Crystal & Space group & Case & Functional & Remark & Surface energy [J/m2] \\
\hline
NaLi2LaP2 & P-3m1 & (11-20) surface, 8.6 Å film & r2SCAN+SOC & doubtful: it includes the strain energy of another functional's geometry & 0.91 \\